First-principles data

With rev-vdW-DF2, we obtain for MoO2(NH3)Br2 adsorbed on Mo/N-terminated β-Mo2N(001) a maximum Mo–O bond distance in the adsorbate of 1.88 angstrom.
With rev-vdW-DF2, we obtain for adsorbed [Mo(acac)2] on the (110) surface of molybdenum (acac: acetylacetonate) a maximum Mo–O bond distance in the adsorbate of 2.10 angstrom and a maximum C–O bond distance in the adsorbate of 1.41 angstrom.